ωB97M-V without VV10//ωB97X-D3(BJ) predicts that gaseous GaMe(OMe)2 (name: dimethoxo(methyl)gallium) (remark: not checked against measurements) has a mean static electronic polarizability of 11.1 Å³.

ωB97M-V without VV10//ωB97X-D3(BJ) predicts that gaseous Mg(SH) (name: (sulfanyl)magnesium) (remark: not checked against measurements) has a mean static electronic polarizability of 11.3 Å³.

ωB97M-V without VV10//ωB97X-D3(BJ) predicts that gaseous SbO (name: antimony monoxide) (remark: not checked against measurements) has a mean static electronic polarizability of 6.39 Å³.

ωB97M-V without VV10//ωB97X-D3(BJ) gives gaseous CrOCl4 (name: tetrachlorooxochromium) (remark: not checked against measurements; spin-contaminated) a mean static electronic polarizability of 15.2 Å³.

ωB97M-V without VV10//ωB97X-D3(BJ) predicts that gaseous SnF(dmamp) (name: (1-dimethylamino-2-methyl-2-propoxo)fluorotin) (remark: not checked against measurements) has a mean static electronic polarizability of 18.5 Å³.

ωB97M-V without VV10//ωB97X-D3(BJ) gives gaseous V(OMe)4 (name: tetramethoxovanadium) (remark: not checked against measurements) a mean static electronic polarizability of 16.2 Å³.

ωB97M-V without VV10//ωB97X-D3(BJ) gives gaseous As(SH) (name: (sulfanyl)arsenic) (remark: not checked against measurements) a mean static electronic polarizability of 8.14 Å³.

ωB97M-V without VV10//ωB97X-D3(BJ) predicts that gaseous AlH2(nBu) (name: butyldihydridoaluminium) (remark: not checked against measurements) has a mean static electronic polarizability of 11.9 Å³.

ωB97M-V without VV10//ωB97X-D3(BJ) predicts that gaseous RhF6 (name: rhodium hexafluoride) (remark: not checked against measurements) has a mean static electronic polarizability of 8.68 Å³.

ωB97M-V without VV10//ωB97X-D3(BJ) gives gaseous SeMe(SH) (name: methyl(sulfanyl)selenium) (remark: not checked against measurements) a mean static electronic polarizability of 9.64 Å³.

ωB97M-V without VV10//ωB97X-D3(BJ) gives gaseous BaI (name: barium monoiodide) (remark: not checked against measurements) a mean static electronic polarizability of 41.5 Å³.

ωB97M-V without VV10//ωB97X-D3(BJ) gives gaseous Zr(OMe)2 (name: dimethoxozirconium) (remark: not checked against measurements; a ground state's spin is unsure; spin-contaminated) a mean static electronic polarizability of 18.2 Å³.

ωB97M-V without VV10//ωB97X-D3(BJ) predicts that gaseous TaOF (name: fluorooxotantalum) (remark: not checked against measurements; spin-contaminated) has a mean static electronic polarizability of 9.05 Å³.

ωB97M-V without VV10//ωB97X-D3(BJ) predicts that gaseous Ir(MeCp)(cod) (name: (1,5-cyclooctadiene)(methylcyclopentadienyl)iridium) (remark: not checked against measurements) has a mean static electronic polarizability of 27.6 Å³.

ωB97M-V without VV10//ωB97X-D3(BJ) predicts that gaseous AlH(OMe)2 (name: hydridodimethoxoaluminium) (remark: not checked against measurements) has a mean static electronic polarizability of 8.78 Å³.

ωB97M-V without VV10//ωB97X-D3(BJ) predicts that gaseous SiF(OMe) (name: fluoro(methoxo)silicon) (remark: not checked against measurements) has a mean static electronic polarizability of 6.86 Å³.

ωB97M-V without VV10//ωB97X-D3(BJ) predicts that gaseous NH (name: imidogen) (remark: not checked against measurements) has a mean static electronic polarizability of 1.48 Å³.

ωB97M-V without VV10//ωB97X-D3(BJ) gives gaseous InHI2 (name: hydridodiiodoindium) (remark: not checked against measurements) a mean static electronic polarizability of 16.2 Å³.

ωB97M-V without VV10//ωB97X-D3(BJ) gives gaseous CH2=CF (name: 1-fluorovinyl radical) (remark: not checked against measurements) a mean static electronic polarizability of 4.09 Å³.

ωB97M-V without VV10//ωB97X-D3(BJ) gives gaseous SiH2(NCMe) (name: (acetonitrile)dihydridosilicon) (remark: not checked against measurements) a mean static electronic polarizability of 11.4 Å³.

ωB97M-V without VV10//ωB97X-D3(BJ) gives gaseous Ti(iPr)(OMe)3 (name: isopropyltrimethoxotitanium) (remark: not checked against measurements) a mean static electronic polarizability of 19.7 Å³.

ωB97M-V without VV10//ωB97X-D3(BJ) gives gaseous SnH2(PH3) (name: dihydrido(phosphine)tin) (remark: not checked against measurements) a mean static electronic polarizability of 12.4 Å³.

ωB97M-V without VV10//ωB97X-D3(BJ) predicts that gaseous AlMe(NHtBu) (name: (tert-butylamido)(methyl)aluminium) (remark: not checked against measurements) has a mean static electronic polarizability of 16.7 Å³.

ωB97M-V without VV10//ωB97X-D3(BJ) predicts that gaseous Te(tBu)F (name: (tert-butyl)fluorotellurium) (remark: not checked against measurements) has a mean static electronic polarizability of 13.6 Å³.

ωB97M-V without VV10//ωB97X-D3(BJ) predicts that gaseous ZrCl3(OSiMe3) (name: trichloro(trimethylsiloxo)zirconium) (remark: not checked against measurements) has a mean static electronic polarizability of 21.9 Å³.

ωB97M-V without VV10//ωB97X-D3(BJ) gives gaseous NiI(NH2) (name: amidoiodonickel) (remark: not checked against measurements) a mean static electronic polarizability of 12.0 Å³.

ωB97M-V without VV10//ωB97X-D3(BJ) predicts that gaseous Nb(NH2) (name: amidoniobium) (remark: not checked against measurements) has a mean static electronic polarizability of 15.0 Å³.

ωB97M-V without VV10//ωB97X-D3(BJ) predicts that gaseous Mo(SiMe3)F5 (name: pentafluoro(trimethylsilyl)molybdenum) (remark: not checked against measurements) has a mean static electronic polarizability of 16.5 Å³.

ωB97M-V without VV10//ωB97X-D3(BJ) gives gaseous TiF3 (name: titanium trifluoride) (remark: not checked against measurements) a mean static electronic polarizability of 4.68 Å³.

ωB97M-V without VV10//ωB97X-D3(BJ) gives gaseous MoOClBr (name: bromochlorooxomolybdenum) (remark: not checked against measurements) a mean static electronic polarizability of 11.5 Å³.

ωB97M-V without VV10//ωB97X-D3(BJ) gives gaseous SiMe(NHMe) (name: methyl(methylamido)silicon) (remark: not checked against measurements) a mean static electronic polarizability of 10.4 Å³.

ωB97M-V without VV10//ωB97X-D3(BJ) gives gaseous AlMe2(NMe3) (name: dimethyl(trimethylamine)aluminium) (remark: not checked against measurements) a mean static electronic polarizability of 18.2 Å³.